Calculated properties

HgPbF6 (R-3) was studied in DFT (PBEsol), where its volume equals 16.7 Å³ per atom. orthorhombic CsAuMnTe2 (Cmme, no. 67) was studied in DFT (PBEsol) (remark: not the ground state), where its volume equals 33.0 Å³ per atom. Within DFT (r2SCAN), CaAuAgSiGe (C2221) is found to have a volume of 19.6 Å³ per atom. Within PET-MAD-S 1.6+D3(BJ) (machine-learned potential), monoclinic GeSiCSn (Cc, no. 9) is found to have a volume of 17.6 Å³ per atom.